Relaxed structures from a DFT study of interstitial N in GaAs (F-43m)

They can include metastable forms and reference structures, such as a clean host or a free molecule. Learned potentials proposed many of the starting structures, and made any amorphous part.

A periodic cell (As128Ga128N, charge +1, net moment 2 μB), relaxed in r2SCAN:
257
Lattice="-11.3358 11.3358 11.3358 11.3358 -11.3358 11.3358 11.3358 11.3358 -11.3358" pbc="T T T"
Ga 11.332 11.332 -11.316
As 12.747 9.913 -9.903
As 9.912 12.748 -9.903
As 9.897 9.898 -7.081
Ga 8.468 8.468 -5.676
Ga 14.171 8.493 -5.679
Ga 11.326 11.327 -5.681
Ga 8.492 14.171 -5.679
As 9.908 7.073 -4.263
As 15.59 7.074 -4.265
As 7.072 9.908 -4.263
As 12.75 9.912 -4.269
As 9.912 12.751 -4.269
As 7.073 15.59 -4.266
Ga 14.175 5.643 -2.862
Ga 11.33 8.494 -2.86
Ga 8.493 11.33 -2.86
Ga 5.643 14.176 -2.862
Ga 5.695 2.841 -2.79
Ga 11.333 2.837 -2.829
Ga 2.841 5.695 -2.79
Ga 8.493 5.667 -2.836
Ga 5.667 8.494 -2.836
Ga 2.837 11.334 -2.829
As 12.744 7.053 -1.463
As 7.053 12.744 -1.463
As 1.416 1.417 -1.389
As 7.101 1.416 -1.388
As 12.753 1.418 -1.418
As 18.405 1.419 -1.388
As 15.587 4.248 -1.421
As 4.255 4.256 -1.396
As 9.915 4.258 -1.414
As 1.416 7.101 -1.387
As 7.087 7.087 -1.413
As 4.257 9.916 -1.414
As 9.91 9.91 -1.444
As 1.417 12.753 -1.418
As 4.247 15.587 -1.421
As 1.419 18.405 -1.388
Ga 14.193 8.443 -0.085
Ga 8.442 14.193 -0.085
Ga 5.683 0.004 0.03
Ga 11.337 0.001 -0.002
Ga 16.991 -0.007 0.017
Ga 2.837 2.837 0.019
Ga 8.515 2.841 0.017
Ga 14.168 2.834 -0.002
Ga 19.822 2.831 0.031
Ga 0.004 5.683 0.03
Ga 5.675 5.676 0.013
Ga 11.335 5.677 0.003
Ga 17.007 5.66 -0.007
Ga 2.841 8.515 0.017
Ga 8.506 8.507 0.001
Ga 0.001 11.337 -0.002
Ga 5.677 11.335 0.003
Ga 2.833 14.168 -0.002
Ga -0.008 16.991 0.017
Ga 5.66 17.008 -0.007
Ga 2.831 19.823 0.031
As 12.749 9.849 1.307
As 9.848 12.749 1.307
As 7.098 -1.419 1.432
As 18.408 -1.43 1.428
As 4.257 1.422 1.432
As 9.928 1.417 1.423
As 15.578 1.418 1.422
As 1.422 4.257 1.432
As 7.097 4.264 1.428
As 12.751 4.255 1.412
As 18.408 4.254 1.433
As -1.419 7.098 1.432
As 4.264 7.098 1.427
As 9.934 7.113 1.429
As 15.586 7.081 1.404
As 1.417 9.929 1.423
As 7.113 9.934 1.429
As 4.255 12.751 1.412
As 1.417 15.578 1.422
As 7.081 15.586 1.404
As -1.43 18.408 1.428
As 4.254 18.408 1.433
Ga 5.671 -2.837 2.836
Ga 2.835 -0.001 2.838
Ga 8.515 0.001 2.841
Ga 14.166 -0.004 2.834
Ga 19.826 -0.011 2.841
Ga -0.001 2.835 2.838
Ga 5.679 2.845 2.84
Ga 11.34 2.838 2.835
Ga 16.99 2.834 2.841
Ga -2.837 5.671 2.836
Ga 2.845 5.679 2.84
Ga 8.515 5.689 2.838
Ga 14.166 5.67 2.827
Ga 0.001 8.515 2.841
Ga 5.688 8.515 2.838
Ga 2.838 11.34 2.835
Ga -0.004 14.166 2.834
Ga 5.67 14.167 2.827
Ga 2.833 16.99 2.841
Ga -0.011 19.827 2.841
Ga 11.351 8.536 2.854
Ga 8.536 11.352 2.854
As 4.254 -1.42 4.25
As 15.579 -1.426 4.248
As 7.095 1.42 4.249
As 12.753 1.417 4.246
As 18.411 1.414 4.25
As -1.42 4.254 4.25
As 9.926 4.26 4.248
As 1.42 7.095 4.249
As 12.753 7.089 4.25
As 4.26 9.926 4.248
As 1.417 12.753 4.246
As 7.089 12.753 4.25
As -1.426 15.579 4.248
As 1.414 18.411 4.25
As 9.931 -1.422 4.252
As 1.417 1.417 4.251
As 4.273 4.273 4.254
As 15.574 4.256 4.252
As 7.138 7.139 4.259
As -1.422 9.931 4.252
As 10.066 10.066 4.3
As 4.256 15.575 4.252
Ga 11.348 -5.661 5.673
Ga 8.513 -2.84 5.661
Ga 14.17 -2.839 5.673
Ga 5.678 -0.001 5.657
Ga 11.349 -0.003 5.664
Ga 16.993 -0.005 5.662
Ga 2.844 2.844 5.655
Ga 8.512 2.839 5.662
Ga 14.157 2.837 5.665
Ga -0.002 5.678 5.657
Ga 5.702 5.703 5.66
Ga 11.336 5.673 5.673
Ga 16.993 5.674 5.661
Ga -2.84 8.514 5.661
Ga 2.839 8.512 5.662
Ga 14.157 8.494 5.675
Ga 8.582 8.582 5.659
Ga -5.661 11.348 5.673
Ga -0.003 11.349 5.664
Ga 5.673 11.336 5.673
Ga -2.839 14.17 5.673
Ga 2.837 14.157 5.665
Ga 8.493 14.158 5.675
Ga -0.005 16.994 5.662
Ga 5.673 16.993 5.661
As 7.089 -7.086 7.09
As 9.92 -4.257 7.089
As 15.58 -4.265 7.086
As 7.097 -1.42 7.07
As 12.757 -1.421 7.088
As 4.259 1.42 7.067
As 9.935 1.421 7.071
As 15.571 1.413 7.071
As 1.42 4.259 7.067
As 7.097 4.262 7.073
As 12.749 4.255 7.089
As -7.086 7.09 7.09
As -1.42 7.097 7.07
As 4.262 7.098 7.073
As 9.926 7.099 7.087
As -4.257 9.92 7.089
As 1.42 9.935 7.071
As 7.099 9.927 7.087
As 4.255 12.749 7.089
As -1.421 12.757 7.088
As -4.265 15.58 7.086
As 1.413 15.571 7.071
As 12.707 -7.041 7.18
As -7.041 12.707 7.18
Ga 8.504 -5.671 8.51
Ga 5.682 -2.848 8.472
Ga 11.343 -2.837 8.505
Ga 2.842 -0.007 8.467
Ga 8.528 -0.006 8.473
Ga -0.007 2.842 8.467
Ga 5.677 2.84 8.476
Ga 11.334 2.836 8.506
Ga -2.848 5.682 8.472
Ga 2.84 5.677 8.476
Ga 8.502 5.676 8.5
Ga 14.163 5.67 8.506
Ga -5.671 8.505 8.51
Ga -0.006 8.528 8.473
Ga 5.676 8.502 8.5
Ga 11.328 8.475 8.547
Ga -2.838 11.343 8.505
Ga 2.836 11.334 8.506
Ga 8.475 11.328 8.547
Ga 5.67 14.164 8.506
Ga 11.306 -8.472 8.585
Ga -8.472 11.306 8.585
As 7.084 -4.25 9.917
As 4.262 -1.428 9.877
As 9.923 -1.418 9.914
As 1.418 1.418 9.875
As 7.118 1.426 9.872
As -1.428 4.263 9.877
As 4.26 4.26 9.892
As 9.913 4.254 9.922
As -4.25 7.084 9.917
As 1.426 7.118 9.872
As 7.083 7.083 9.923
As -1.418 9.923 9.914
As 4.254 9.913 9.922
As 9.914 9.914 9.942
As 9.895 -7.061 9.978
As -7.061 9.895 9.978
Ga 5.728 -0.023 11.249
Ga -0.024 5.728 11.249
Ga 8.51 -2.838 11.329
Ga 0.002 0.002 11.272
Ga 2.834 2.834 11.276
Ga 8.493 2.835 11.339
Ga 5.663 5.664 11.336
Ga -2.838 8.51 11.329
Ga 2.835 8.493 11.339
Ga 8.494 8.494 11.35
As 4.323 1.419 12.643
As 1.419 4.323 12.643
As 7.089 -1.415 12.739
As 9.916 1.419 12.748
As -1.415 7.089 12.739
As 1.419 9.916 12.748
As 7.057 4.236 12.765
As 4.236 7.057 12.765
Ga 3.034 -0.201 13.897
Ga -0.201 3.034 13.897
Ga 5.677 -2.843 14.152
Ga 8.501 0.004 14.162
Ga 5.633 2.818 14.191
Ga 2.818 5.633 14.19
Ga -2.843 5.678 14.152
Ga 8.481 5.654 14.175
Ga 0.004 8.501 14.162
Ga 5.654 8.481 14.175
As 1.428 1.428 14.828
As 7.081 -4.247 15.586
As 4.258 -1.425 15.593
As 7.081 1.417 15.585
As 4.103 4.104 15.636
As -1.426 4.258 15.594
As 7.033 7.033 15.596
As -4.247 7.081 15.586
As 1.417 7.081 15.585
N 1.414 1.415 16.609
Ga 5.588 5.588 16.993
Ga 0.116 0.116 17.258
Ga 2.714 2.714 17.259
As 1.461 -1.461 18.516
As -1.461 1.461 18.516

A periodic cell (As128Ga128N, charge +1, net moment 2 μB), relaxed in HSE06:
257
Lattice="-11.367 11.367 11.367 11.367 -11.367 11.367 11.367 11.367 -11.367" pbc="T T T"
Ga 11.362 11.363 -11.345
As 12.781 9.94 -9.929
As 9.939 12.782 -9.929
As 9.925 9.925 -7.099
Ga 8.493 8.493 -5.688
Ga 14.208 8.515 -5.692
Ga 11.357 11.357 -5.694
Ga 8.515 14.209 -5.692
As 9.934 7.092 -4.271
As 15.631 7.093 -4.274
As 7.092 9.935 -4.271
As 12.784 9.938 -4.278
As 9.937 12.785 -4.278
As 7.092 15.631 -4.274
Ga 14.213 5.659 -2.865
Ga 11.361 8.517 -2.864
Ga 8.516 11.361 -2.864
Ga 5.658 14.213 -2.865
Ga 11.364 2.843 -2.836
Ga 17.052 2.835 -2.836
Ga 5.71 2.85 -2.795
Ga 2.85 5.711 -2.795
Ga 8.517 5.683 -2.841
Ga 5.682 8.518 -2.841
Ga 2.842 11.365 -2.836
Ga 2.834 17.052 -2.836
As 12.778 7.073 -1.462
As 7.072 12.778 -1.462
As 1.42 1.42 -1.392
As 7.118 1.418 -1.391
As 12.786 1.42 -1.42
As 18.459 1.421 -1.395
As 4.266 4.266 -1.397
As 9.942 4.267 -1.416
As 15.629 4.258 -1.423
As 1.418 7.119 -1.391
As 7.105 7.106 -1.414
As 4.267 9.943 -1.416
As 9.937 9.937 -1.443
As 1.419 12.787 -1.42
As 4.257 15.63 -1.423
As 1.421 18.46 -1.395
Ga 14.229 8.467 -0.077
Ga 8.467 14.229 -0.077
Ga 5.695 0.003 0.031
Ga 11.367 0 0
Ga 17.04 -0.007 0.015
Ga 2.844 2.844 0.022
Ga 8.536 2.848 0.018
Ga 14.207 2.84 0
Ga 19.876 2.837 0.032
Ga 0.002 5.696 0.031
Ga 5.69 5.69 0.016
Ga 11.365 5.69 0.005
Ga 17.053 5.675 -0.004
Ga 2.847 8.537 0.018
Ga 8.528 8.528 0.003
Ga -0.001 11.367 0
Ga 5.689 11.366 0.005
Ga 2.839 14.207 0
Ga -0.008 17.04 0.015
Ga 5.674 17.054 -0.004
Ga 2.837 19.877 0.032
As 12.772 9.875 1.321
As 9.874 12.773 1.321
As 7.114 -1.423 1.437
As 18.458 -1.434 1.432
As 4.266 1.425 1.438
As 9.954 1.42 1.428
As 15.621 1.42 1.426
As 1.424 4.267 1.438
As 7.115 4.274 1.434
As 12.785 4.264 1.418
As 18.458 4.263 1.437
As -1.424 7.114 1.437
As 4.273 7.115 1.434
As 9.957 7.127 1.433
As 15.628 7.099 1.41
As 1.419 9.954 1.428
As 7.127 9.958 1.433
As 4.263 12.786 1.418
As 1.419 15.622 1.426
As 7.098 15.628 1.41
As 4.263 18.459 1.437
Ga 5.682 -2.843 2.845
Ga 2.841 -0.001 2.849
Ga 14.205 -0.004 2.843
Ga 19.881 -0.011 2.85
Ga -0.002 2.841 2.849
Ga 11.369 2.844 2.845
Ga -2.844 5.683 2.845
Ga 8.536 5.701 2.849
Ga 14.206 5.682 2.836
Ga 5.7 8.536 2.849
Ga 2.843 11.37 2.845
Ga -0.005 14.206 2.843
Ga 5.681 14.206 2.836
Ga -0.012 19.881 2.85
Ga 8.535 0 2.85
Ga 17.037 2.84 2.85
Ga 5.692 2.851 2.85
Ga 2.85 5.692 2.85
Ga -0.001 8.536 2.85
Ga 11.376 8.548 2.867
Ga 8.548 11.377 2.867
Ga 2.839 17.037 2.85
As 7.103 -4.263 4.265
As 12.786 -4.264 4.263
As 4.263 -1.424 4.264
As 9.955 -1.426 4.265
As 15.622 -1.43 4.262
As 1.42 1.42 4.265
As 7.112 1.423 4.263
As 12.788 1.42 4.259
As 18.461 1.417 4.263
As -1.424 4.264 4.264
As 4.282 4.283 4.268
As 9.952 4.27 4.263
As 15.617 4.265 4.265
As -4.264 7.103 4.265
As 1.423 7.113 4.263
As 12.787 7.104 4.264
As 7.155 7.155 4.273
As -1.426 9.956 4.265
As 4.269 9.952 4.263
As 10.085 10.085 4.307
As -4.265 12.787 4.263
As 1.419 12.788 4.259
As 7.103 12.788 4.264
As -1.43 15.622 4.262
As 4.265 15.618 4.265
As 1.416 18.461 4.263
Ga 11.377 -5.671 5.69
Ga 8.533 -2.846 5.68
Ga 14.208 -2.846 5.691
Ga 5.691 -0.002 5.676
Ga 11.378 -0.003 5.682
Ga 17.04 -0.005 5.68
Ga 8.533 2.845 5.68
Ga 14.196 2.843 5.683
Ga 2.85 2.851 5.674
Ga -0.003 5.692 5.676
Ga 5.715 5.716 5.678
Ga 11.365 5.685 5.692
Ga 17.039 5.687 5.679
Ga -2.847 8.534 5.68
Ga 2.845 8.534 5.68
Ga 14.195 8.513 5.693
Ga 8.601 8.601 5.679
Ga -5.671 11.378 5.69
Ga -0.004 11.378 5.682
Ga 5.685 11.366 5.692
Ga -2.846 14.209 5.691
Ga 2.843 14.196 5.683
Ga 8.512 14.195 5.693
Ga -0.006 17.041 5.68
Ga 5.686 17.04 5.679
As 7.107 -7.106 7.111
As 9.945 -4.268 7.111
As 15.622 -4.276 7.108
As 7.113 -1.425 7.093
As 12.79 -1.425 7.11
As 4.269 1.423 7.09
As 9.96 1.424 7.093
As 15.614 1.417 7.094
As 1.422 4.269 7.09
As 7.115 4.273 7.096
As 12.783 4.265 7.111
As -7.106 7.108 7.111
As -1.425 7.113 7.093
As 4.272 7.115 7.096
As 9.953 7.118 7.108
As -4.268 9.945 7.111
As 1.423 9.961 7.093
As 7.117 9.954 7.108
As -1.426 12.791 7.11
As 4.264 12.783 7.111
As -4.277 15.622 7.108
As 1.416 15.614 7.094
As 12.737 -7.06 7.202
As -7.06 12.738 7.202
Ga 8.526 -5.687 8.536
Ga 5.694 -2.856 8.501
Ga 11.372 -2.845 8.53
Ga 2.849 -0.009 8.493
Ga 8.549 -0.007 8.5
Ga -0.01 2.849 8.493
Ga 5.69 2.847 8.503
Ga 11.363 2.843 8.532
Ga -2.857 5.695 8.501
Ga 2.846 5.69 8.503
Ga 8.524 5.691 8.526
Ga -5.688 8.526 8.536
Ga -0.007 8.55 8.5
Ga 5.69 8.525 8.526
Ga -2.845 11.373 8.53
Ga 2.842 11.363 8.532
Ga 11.335 -8.499 8.61
Ga 11.359 8.504 8.565
Ga -8.499 11.335 8.61
Ga 8.504 11.36 8.565
As 7.103 -4.263 9.945
As 4.271 -1.433 9.91
As 9.949 -1.422 9.944
As 1.42 1.42 9.902
As 7.136 1.43 9.903
As -1.434 4.272 9.91
As 4.27 4.27 9.925
As -4.264 7.103 9.945
As 1.429 7.137 9.903
As -1.423 9.949 9.944
As 9.921 -7.083 10.004
As 9.938 4.265 9.952
As 7.101 7.101 9.953
As -7.084 9.921 10.004
As 4.265 9.939 9.952
As 9.942 9.942 9.968
Ga 0.002 0.003 11.307
Ga 5.744 -0.025 11.284
Ga 2.837 2.838 11.308
Ga -0.025 5.744 11.284
Ga 8.532 -2.847 11.362
Ga 8.515 2.842 11.373
Ga 5.678 5.678 11.372
Ga -2.848 8.533 11.362
Ga 2.842 8.515 11.373
Ga 8.517 8.518 11.381
As 4.333 1.421 12.682
As 1.421 4.333 12.682
As 7.109 -1.422 12.776
As 9.942 1.422 12.785
As 7.074 4.246 12.804
As -1.423 7.109 12.776
As 4.246 7.075 12.804
As 9.932 7.092 12.799
As 1.421 9.943 12.785
Ga 3.058 -0.232 13.927
Ga -0.232 3.059 13.927
Ga 5.698 -2.858 14.193
Ga 8.524 0.001 14.203
Ga 5.648 2.825 14.235
Ga 2.824 5.649 14.235
Ga -2.859 5.699 14.193
Ga 8.504 5.67 14.215
Ga 0 8.525 14.203
Ga 5.67 8.505 14.215
As 1.559 1.56 14.857
As 4.278 -1.439 15.643
As -1.44 4.278 15.643
As 7.054 7.054 15.64
As 4.118 4.119 15.686
N 1.425 1.426 16.618
Ga 5.608 5.609 17.045
Ga 0.115 0.116 17.272
Ga 2.731 2.732 17.323
As 1.463 -1.454 18.554
As -1.455 1.463 18.554

A periodic cell (As128Ga128N, charge +1), relaxed in HSE06:
257
Lattice="-11.367 11.367 11.367 11.367 -11.367 11.367 11.367 11.367 -11.367" pbc="T T T"
Ga 11.361 8.688 -8.689
As 12.78 7.218 -7.218
As 9.936 9.985 -7.143
Ga 11.368 5.755 -5.755
Ga 5.681 5.68 -5.68
Ga 8.525 8.533 -5.708
Ga 8.516 14.205 -5.681
As 7.12 4.27 -4.27
As 12.775 4.312 -4.312
As 18.459 4.257 -4.257
As 4.255 7.087 -4.253
As 9.951 7.127 -4.286
As 7.1 9.944 -4.273
As 9.942 12.783 -4.271
Ga 11.371 2.872 -2.871
Ga 17.002 2.857 -2.857
Ga 8.539 5.696 -2.855
Ga 14.191 5.703 -2.86
Ga 11.365 8.539 -2.852
Ga 5.72 2.842 -2.842
Ga 2.843 5.661 -2.823
Ga 5.684 8.518 -2.843
Ga 2.828 11.363 -2.822
Ga 8.518 11.365 -2.847
Ga 5.682 14.208 -2.839
Ga 2.854 17.054 -2.847
As 7.142 1.426 -1.426
As 12.775 1.435 -1.435
As 18.401 1.428 -1.428
As 4.312 4.278 -1.421
As 9.958 4.279 -1.432
As 15.597 4.28 -1.43
As 1.421 7.089 -1.413
As 7.123 7.116 -1.427
As 12.782 7.121 -1.429
As 4.265 9.941 -1.421
As 9.945 9.953 -1.426
As 1.418 12.792 -1.406
As 7.103 12.786 -1.422
As 4.269 15.635 -1.418
As 1.435 18.481 -1.419
As 1.705 1.243 -1.243
N 1.062 0 0
Ga 5.744 0 0
Ga 11.371 0 0
Ga 16.994 0 0
Ga 21.956 0 0.001
Ga 8.553 2.852 -0.002
Ga 14.187 2.852 -0.006
Ga 19.745 2.917 -0.009
Ga 0.001 5.673 0.008
Ga 5.719 5.7 0.007
Ga 11.369 5.699 -0.003
Ga 16.998 5.72 -0.008
Ga 2.847 8.518 -0.002
Ga 8.533 8.537 0.001
Ga 5.683 11.367 0
Ga 11.362 11.367 0
Ga 2.847 14.215 0.002
Ga 8.532 14.197 -0.001
Ga 2.968 2.889 0.073
As 1.705 -1.243 1.243
As 7.142 -1.427 1.427
As 12.775 -1.435 1.436
As 18.401 -1.429 1.429
As 9.959 1.424 1.425
As 15.594 1.425 1.425
As 1.435 4.252 1.42
As 7.147 4.284 1.422
As 12.779 4.273 1.423
As 18.387 4.315 1.44
As 4.269 7.098 1.418
As 9.957 7.122 1.423
As 15.601 7.129 1.426
As 1.418 9.941 1.407
As 7.103 9.948 1.423
As 4.265 12.792 1.421
As 9.945 12.78 1.427
As 1.421 15.644 1.414
As 4.381 1.454 1.454
As 21.061 1.544 1.545
Ga 5.72 -2.842 2.843
Ga 0.019 2.839 2.84
Ga 2.854 5.68 2.848
Ga 8.549 5.703 2.849
Ga 14.194 5.694 2.846
Ga 0.004 8.519 2.828
Ga 5.682 8.526 2.84
Ga 11.371 8.539 2.848
Ga 2.828 11.371 2.823
Ga 8.518 11.369 2.848
Ga -0.002 14.219 2.828
Ga 5.684 14.215 2.844
Ga 2.842 17.073 2.823
Ga 11.371 -2.872 2.872
Ga 17.002 -2.858 2.858
Ga 8.553 -0.002 2.853
Ga 14.187 -0.006 2.853
Ga 19.745 -0.009 2.918
Ga 2.968 0.072 2.889
Ga 11.369 2.85 2.85
Ga 17 2.849 2.85
Ga 5.767 2.874 2.875
As -1.41 9.944 4.245
As 4.234 9.941 4.238
As 1.415 12.796 4.246
As -1.416 15.653 4.241
As 7.12 -4.271 4.271
As 12.775 -4.312 4.312
As 18.459 -4.258 4.258
As 4.312 -1.421 4.278
As 9.958 -1.432 4.279
As 15.597 -1.43 4.28
As 1.435 1.419 4.253
As 7.147 1.421 4.285
As 12.779 1.422 4.274
As 18.387 1.44 4.316
As -1.43 4.249 4.25
As 4.282 4.262 4.262
As 9.954 4.273 4.274
As 15.604 4.274 4.274
As -4.263 7.105 4.262
As 1.416 7.094 4.252
As 7.104 7.106 4.262
As 12.783 7.115 4.273
As 9.942 9.95 4.272
As -4.244 12.794 4.251
As 7.1 12.789 4.274
As 4.255 15.646 4.253
Ga 5.631 11.376 5.648
Ga 5.681 -5.68 5.68
Ga 8.539 -2.856 5.697
Ga 14.191 -2.861 5.703
Ga 2.843 -2.823 5.662
Ga 0.001 0.008 5.673
Ga 5.719 0.006 5.701
Ga 11.369 -0.004 5.7
Ga 16.998 -0.009 5.72
Ga 2.854 2.847 5.68
Ga 8.549 2.848 5.703
Ga 14.194 2.845 5.695
Ga -5.681 5.679 5.679
Ga -0.002 5.671 5.672
Ga 5.686 5.688 5.688
Ga 11.365 5.695 5.696
Ga -2.818 8.519 5.665
Ga 2.827 8.521 5.672
Ga 8.516 8.529 5.682
Ga -5.648 11.36 5.667
Ga 0.002 11.37 5.668
Ga 11.367 11.359 5.694
Ga -2.828 14.222 5.671
Ga 2.824 14.228 5.664
Ga 8.525 14.2 5.708
Ga 11.368 -5.756 5.756
As 4.255 -4.253 7.088
As 9.951 -4.286 7.127
As 1.421 -1.414 7.09
As 7.123 -1.427 7.117
As 12.782 -1.43 7.122
As 4.269 1.418 7.099
As 9.957 1.422 7.123
As 15.601 1.426 7.13
As -4.263 4.261 7.106
As 1.416 4.251 7.095
As 7.104 4.262 7.106
As 12.783 4.272 7.116
As -7.085 7.105 7.105
As -1.413 7.093 7.094
As 4.237 7.093 7.093
As 9.937 7.117 7.118
As -4.22 9.945 7.083
As 1.412 9.944 7.093
As 7.02 9.927 7.053
As 9.936 12.749 7.143
As -7.055 12.788 7.09
As -1.409 12.799 7.088
As 4.23 12.797 7.087
As 12.78 -7.218 7.219
Ga 8.525 -5.708 8.534
Ga 11.365 -2.852 8.54
Ga 5.684 -2.844 8.519
Ga 2.847 -0.002 8.519
Ga 8.533 0.001 8.537
Ga 0.004 2.828 8.52
Ga 5.682 2.839 8.526
Ga 11.371 2.847 8.539
Ga -2.818 5.664 8.519
Ga 2.827 5.672 8.522
Ga 8.516 5.681 8.529
Ga -5.6 8.492 8.493
Ga 0.002 8.517 8.518
Ga 5.633 8.517 8.518
Ga 11.386 8.528 8.528
Ga -8.399 11.295 8.478
Ga -2.814 11.369 8.515
Ga 2.82 11.373 8.515
Ga 8.378 11.376 8.45
Ga 11.362 -8.689 8.689
As 9.694 9.822 9.823
As 7.1 -4.274 9.945
As 4.265 -1.421 9.942
As 1.419 1.406 9.942
As 7.103 1.422 9.948
As -1.41 4.244 9.945
As 4.234 4.237 9.941
As -4.22 7.082 9.946
As 1.412 7.093 9.945
As 7.02 7.052 9.927
As -6.985 9.913 9.913
As -1.408 9.942 9.943
As 4.226 9.942 9.942
As 9.936 -7.144 9.985
As 9.945 -1.427 9.954
As 9.942 4.271 9.951
Ga -8.399 8.478 11.295
Ga 2.828 -2.823 11.363
Ga 8.518 -2.848 11.365
Ga 5.683 0 11.367
Ga 11.362 0 11.367
Ga 2.828 2.822 11.371
Ga 8.518 2.847 11.369
Ga 5.631 5.647 11.376
Ga -5.648 5.666 11.361
Ga 0.002 5.667 11.371
Ga 11.367 5.694 11.359
Ga 8.378 8.449 11.376
Ga -2.814 8.514 11.37
Ga 2.82 8.514 11.373
As 9.936 7.143 12.749
As 9.942 -4.272 12.784
As 1.418 -1.407 12.793
As 7.103 -1.423 12.786
As 4.265 1.421 12.793
As 9.945 1.426 12.781
As 1.415 4.245 12.797
As -4.244 4.251 12.794
As 7.1 4.273 12.79
As -7.055 7.089 12.789
As -1.409 7.088 12.799
As 4.23 7.087 12.797
Ga 8.516 -5.682 14.205
Ga 5.682 -2.84 14.208
Ga 2.847 0.002 14.216
Ga 8.532 -0.001 14.198
Ga -0.002 2.827 14.219
Ga 5.684 2.843 14.216
Ga -2.828 5.67 14.223
Ga 2.824 5.664 14.228
Ga 8.525 5.707 14.201
As 4.269 -1.418 15.636
As 1.421 1.413 15.645
As 4.255 4.253 15.647
As -1.416 4.24 15.653
Ga 2.854 -2.847 17.054
Ga 2.842 2.823 17.073
As 1.435 -1.419 18.482
